{"formula": "gaseous SF5Br⁺", "case": "doublet, cation of: bromopentafluorosulfur", "xc": "ωB97X-D3(BJ)", "largest F-S-F angle [degrees]": 169}
{"formula": "reaction Ru(tmm)* → Ru* + tmm* on Ru/Si-terminated CsCl-type RuSi(110)", "case": "tmm: trimethylenemethane", "xc": "harmonic transition-state theory on optB88-vdW//rev-vdW-DF2", "remark": "the same calculation in rev-vdW-DF2 missed its lab check on barriers", "log10 of the forward rate constant in s⁻¹ (200 °C)": -5.5, "log10 of the forward rate constant in s⁻¹ (300 °C)": -2.3, "log10 of the forward rate constant in s⁻¹ (400 °C)": -0.1, "log10 of the backward rate constant in s⁻¹ (300 °C, per site at unit coverages)": 4.4}
{"formula": "silicon–carbon bond scission by the OH⁻ ion in water for SiC or SiCO modeled as the cluster SiF3-CH2SiH3", "case": "1 M etchant, 3 more waters treated explicitly, associative channel", "xc": "ωB97M-V/SMD//B3LYP-D4", "remark": "this method missed its lab check", "gas-phase electronic part of the Gibbs energy barrier at 25 °C [kJ/mol]": 151.0, "continuum solvation part of the Gibbs energy barrier at 25 °C [kJ/mol]": -8.6, "zero-point part of the Gibbs energy barrier at 25 °C [kJ/mol]": -10.3, "thermal enthalpy part of the Gibbs energy barrier at 25 °C [kJ/mol]": -4.0, "entropic (-TΔS) part of the Gibbs energy barrier at 25 °C [kJ/mol]": 9.6}
{"formula": "gas-phase fragmentation of the MnOBr2⁻ anion to MnBr2⁻ and atomic oxygen", "xc": "ωB97M-V//ωB97X-D3(BJ)", "remark": "not checked against measurements; unsure, as CCSD(T) disagrees; spin-contaminated", "dissociation energy at 0 K [eV]": 4.18}
{"formula": "the aqueous cleavage of the Ge-O bond of GeH(GeH3)2-OH (a cluster model of germanium) by HCl", "case": "3 further explicit waters, etchant at 1 mol/L, its parts already together, associative path", "xc": "ωB97M-V/C-PCM//B3LYP-D4", "remark": "this method missed its lab check; the change with temperature is unreliable", "log10 of the Eyring rate per bond in s⁻¹ (80 °C, 1 mol/L of preassociated etchant)": 8.6}
{"formula": "Σ89 (850)[001] symmetric tilt grain boundary in fcc Rh", "xc": "RPBE", "remark": "not checked against measurements", "work of separation [J/m²]": 3.08}
{"formula": "m-zirconia", "case": "diffusion of interstitial gold, path: the lowest for long-range travel within one plane, charge +3", "xc": "r²SCAN", "remark": "a rival form or path lies close; not checked against measurements", "migration volume (positive if pressure raises the barrier) [Å³]": 22.4, "slope of the migration barrier with tensile biaxial strain in the (001) plane [meV/%]": 140, "slope of the migration barrier with tensile strain under uniaxial stress along [100] [meV/%]": -57}
{"formula": "OH-terminated amorphous SiO2 (4.1 OH nm⁻²)", "case": "reaction C4H11O3Si* + H* → Si(nBu)(OH)3 at a full inhibitor layer of butyltrihydroxysilane (bound by Si(nBu)(OH)3 + H* → SiC4H11O2* + H2O; 2.8 per nm²), 1.45 nm² periodic slab model", "xc": "transition-state theory on rev-vdW-DF2//r²SCAN+rVV10", "remark": "r2SCAN+rVV10 missed its lab check on layers' densities and losses; a higher saddle may lie on the way; one patch of a glass that a learned potential made; the saddle covers only part of the step; the slab has a lower form", "Arrhenius activation energy of the forward reaction (250 °C) [eV]": 1.63, "log10 of the rate constant of the forward reaction in s⁻¹ (250 °C)": -1.8, "log10 of the reverse rate constant in s⁻¹ (250 °C)": 10.2}
{"formula": "gas-phase reaction Ru(C6H6)(tmm) → Ru(tmm) + C6H6", "case": "tmm: trimethylenemethane", "xc": "CCSD(T)//PBE0-D3(BJ)", "remark": "not checked against measurements", "reaction enthalpy at 298 K [kJ/mol]": 317.1}
{"formula": "bare Si(100), with buckled dimers (p(2×2))", "case": "Si atom (bonded to 4 I) of intact adsorbed SiI4, coverage 0.85 per nm²", "xc": "HSE06 ΔSCF on r²SCAN+rVV10 geometries", "remark": "not checked against measurements; at best metastable, as a reacted form is lower; less sure, as electrons probably drifted into a level that the hole pulls down", "core-level Si 2p3/2 binding-energy shift (relative to Si bonded to 4 I in gaseous SiI4) [eV]": -1.73}
{"formula": "Si–O scission (cluster: Si(OSiH3)2(CH3)-OSiH3, model for: low-k OSG, etchant: aq. H2PO4⁻)", "case": "1 M etchant, 3 more waters treated explicitly, associative channel", "xc": "ωB97M-V/C-PCM//B3LYP-D4", "remark": "this method missed its lab check", "Gibbs energy of the reactant complex relative to the separated reactants (25 °C) [kJ/mol]": 34.5, "Gibbs energy of the first transition state relative to the separated reactants (Si-O forms, 25 °C) [kJ/mol]": 62.1, "Gibbs energy of the intermediate relative to the separated reactants (adduct, 25 °C) [kJ/mol]": 47.4, "Gibbs energy of the second transition state relative to the separated reactants (Si-O breaks and H transfer, 25 °C) [kJ/mol]": 66.9, "Gibbs energy of the product complex relative to the separated reactants (25 °C) [kJ/mol]": 22.9}
{"formula": "Hf(OMe)4 adsorbed on TiN(111), with a full layer of NH in the places of the next N", "case": "molecular adsorption, coverage 1.08 nm⁻²", "xc": "r²SCAN+rVV10", "remark": "not checked against measurements; an idealized termination; counts from the monomer, though the vapour can be largely dimers", "adsorption energy (negative if bound) [eV]": -1.13}